At the r²SCAN level, a free-standing (10-10) nanofilm (thickness 0.78 nm) of Cu2Al3 (P-3m1, No. 164) (thickness 7 atomic layers, two Al-terminated surfaces, T = 300 K, I ∥ [1-210], resolved by atomic-sphere weights) shows a fraction of the ballistic conductance carried by layer 1 from the top (Al) of 11.3 %, a layer-resolved ballistic conductance fraction (layer 2 from the top, mixed Al–Cu plane) of 20.0 %, a layer-resolved ballistic conductance fraction (layer 3 from the top, mixed Al–Cu plane) of 15.7 % and a fraction of the ballistic conductance carried by layer 4 from the top (Al) of 5.9 %. According to r²SCAN, a free-standing (100) nanofilm (thickness 1.1 nm) of CoSi (P213, No. 198) (20-atomic-layer slab, both sides Co/Si-terminated and cleaved 0.87 Å above the next Co/Si plane, top side covered by an ordered Cl overlayer (5.2 atoms nm⁻²), at 300 K, current parallel to the more conductive in-plane <100> axis, atomic-sphere projection) (remark: magnetic here, unlike the bulk, perhaps spuriously; functionals differ widely on its moments) has a fraction of the ballistic conductance carried by layer 18 from the top (Si) of 1.9 %, a fraction of the ballistic conductance carried by layer 19 from the top (Si) of 1.8 % and a fraction of the ballistic conductance carried by layer 20 from the top (Co) of 9.6 %. At the r²SCAN level, a free-standing (110) nanofilm (thickness 4.8 nm) of CuAl2 (I4/mcm, No. 140) (45-layer slab, Al-terminated on both sides, outermost Al–Al interlayer spacing 1.35 Å before relaxation, transport along [001] at 300 K, projected onto atomic spheres) shows a fraction of the ballistic conductance carried by layer 7 from the top (Cu) of 4.8 %, a fraction of the ballistic conductance carried by layer 8 from the top (Al) of 1.0 %, a fraction of the ballistic conductance carried by layer 9 from the top (Al) of 2.0 %, a fraction of the ballistic conductance carried by layer 10 from the top (Al) of 1.0 %, a fraction of the ballistic conductance carried by layer 11 from the top (Cu) of 5.0 % and a fraction of the ballistic conductance carried by layer 12 from the top (Al) of 1.0 %. According to r²SCAN, a free-standing 2.95 nm thick (001) film of NbAs (I41md) (20 atomic layers, unlike faces with the top one Nb-terminated, with 8.3 F atoms/nm² adsorbed in an ordered layer on the top face, 300 K, current along the less conductive in-plane <100> axis, by projection on atomic spheres) has a fraction of the ballistic conductance carried by layer 6 from the top (As) of 0.7 %, a fraction of the ballistic conductance carried by layer 7 from the top (Nb) of 4.1 %, a fraction of the ballistic conductance carried by layer 8 from the top (As) of 0.5 %, a fraction of the ballistic conductance carried by layer 9 from the top (Nb) of 3.2 %, a fraction of the ballistic conductance carried by layer 10 from the top (As) of 0.5 % and a fraction of the ballistic conductance carried by layer 11 from the top (Nb) of 4.1 %. At the r²SCAN level, a free-standing wire, 1.15 nm across and running along [100], of OsSi (Pm-3m, No. 221) (24-atom Os12Si12 repeat unit, axial transport at 300 K, atomic-sphere projection) (remark: magnetic here, unlike the bulk, perhaps spuriously; another spin state competes; another spin state is nearly tied, and may conduct very differently) shows a relative contribution of under-coordinated atoms to the ballistic conductance of 81.0 %.